DFT results

DFT-PBEsol run on Ag1 Au2 In2 Ni3 in Amm2 (remark: doubtful: the average over energy may be far from the value at the Fermi level itself, and can even change the other way) finished: density of states within about 0.2 eV of the Fermi energy = 0.548 states/eV per atom
OFR2 run on rutile VO2 in P42/mnm, +2.4% uniaxial strain along [110], other dimensions held finished: density of states within about 0.2 eV of the Fermi energy = 0.497 states/eV per atom, near-E_F spin polarization = 99.90 %, largest local magnetic moment (spin contribution) = 1.118 μ_B
DFT-PBEsol run on Co5 Mo1 Ru1 Ta1 in Pmm2 finished: density of states within about 0.2 eV of the Fermi energy = 0.894 states/eV per atom
SCAN run on Ba1 Cd1 Ga2 Pt1 in I4̄m2, uniaxially strained by -2.25% along [110] finished: density of states within about 0.2 eV of the Fermi energy = 0.602 states/eV per atom
DFT-r2SCAN run on L12 Fe₃Ga finished: density of states within about 0.2 eV of the Fermi energy = 0.397 states/eV per atom, average Fermi velocity = 3.593 10⁵ m/s, near-E_F spin polarization = -40.83 %, largest local magnetic moment (spin contribution) = 2.576 μ_B [lab value: Fe3Ga (Fm-3m): ordered moment 2.18 μB (for Fe, 298 K, site D)]
r2SCAN+rVV10 run on V5Ge in P-62m, on the lattice of Ti5Ge finished: density of states within about 0.2 eV of the Fermi energy = 1.561 states/eV per atom
DFT (LDA) run on Al1 C2 Ru1 Zr4 in P6̄m2 finished: density of states within about 0.2 eV of the Fermi energy = 0.626 states/eV per atom
WC run on Y4AuZn in P4/mmm finished: density of states within about 0.2 eV of the Fermi energy = 1.525 states/eV per atom
DFT-HSE06 run on Ca2 Ge3 Mg1 Pt4 in P4̄m2 finished: density of states within about 0.2 eV of the Fermi energy = 0.424 states/eV per atom
DFT-PBEsol run on Ag1 Co4 Fe1 in Pmm2 finished: density of states within about 0.2 eV of the Fermi energy = 0.991 states/eV per atom, near-E_F spin polarization = -68.85 %, largest local magnetic moment (spin contribution) = 2.665 μ_B, magnetocrystalline anisotropy per atom (positive favours an easy axis over an easy plane) = 0.023 meV atom⁻¹, K_MCA (> 0 for an easy axis) = 0.320 MJ/m³, orbital part of the moment on the most strongly magnetic element = 0.065 μ_B
DFT-HSE06 run on InGa3N2As2 in Cm, at 3 GPa finished: density of states within about 0.2 eV of the Fermi energy = 0.044 states/eV per atom
PBEsol+SOC run on As1 Np1 Te1 in P4/nmm finished: density of states within about 0.2 eV of the Fermi energy = 1.992 states/eV per atom, largest local magnetic moment (spin contribution) = 3.171 μ_B, max. abs. orbital moment on a single atom = 3.374 μ_B
DFT-r2SCAN run on Fe2Co in P-3m1, +1.2% biaxial strain in the (0001) plane finished: density of states within about 0.2 eV of the Fermi energy = 0.373 states/eV per atom, average Fermi velocity = 6.309 10⁵ m/s, near-E_F spin polarization = -31.75 %, largest local magnetic moment (spin contribution) = 2.866 μ_B, orbital part of the moment on the most strongly magnetic element = 0.056 μ_B, strain-induced change in total energy = 4.341 meV atom⁻¹
DFT-PBEsol run on TaRu2Al5 in I4/mmm finished: density of states within about 0.2 eV of the Fermi energy = 0.627 states/eV per atom, shear modulus (VRH average) = 86.82 GPa, E_VRH = 217.8 GPa, elastic stiffness coefficient c11 = 271.6 GPa, elastic stiffness coefficient c12 = 64.07 GPa, elastic stiffness coefficient c13 = 113.0 GPa
r2SCAN+D3(BJ) run on 6R-TaSe₂, uniaxially strained by -0.5% along [112̄0] finished: density of states within about 0.2 eV of the Fermi energy = 0.597 states/eV per atom, strain-induced change in total energy = 0.247 meV atom⁻¹, stress along the uniaxial loading direction (positive for tension) = -0.744 GPa
DFT-PBEsol run on ScIrNiGe2 in I-4m2 finished: density of states within about 0.2 eV of the Fermi energy = 0.695 states/eV per atom